Simulation summary

1. low-cristobalite SiO₂(101) (single-silanol coverage: 4.9 nm⁻²), band of the bend of OH bonded to Si (mixed with the bend of CH bonded to two C and Ru; 2 modes per cell) at the reacting site after the step O-H* + Ru(EtCp)(dmpd) → O-Ru(EtCp)* + Hdmpd (dmpd = 2,4-dimethylpentadienyl), A_cell = 1.6 nm²: r2SCAN+rVV10 (remark: not checked against measurements; the product may have lower forms) infrared intensity I_⊥ (per cell, field perpendicular to the surface plane) 34 km/mol